* Ce₂S₃ (cerium sesquisulfide), (001)-oriented film, roughly 8 Å in thickness, outermost S sites occupied by Te: GGA-PBEsol total magnetic moment per atom 0.37 μB/atom
* Ni₂AsPO₈ (No. 44): GGA-PBEsol total magnetic moment per atom 0.17 μB/atom